{"compound": "SiMe3(NMe2) adsorbed on hydroxylated monoclinic ZrO2(-111), with 4.5 bridging OH per nm²", "system": "coverage 0.75 per nm², intact", "method": "r2SCAN+rVV10", "remark": "a bond of the surface opens", "shortest bond from adsorbate N to surface Zr [Å]": 2.65, "largest change in Si-N bond length on adsorption [Å]": 0.065, "largest change in C-N bond length on adsorption [Å]": 0.035, "largest change in C-H bond length on adsorption [Å]": -0.011}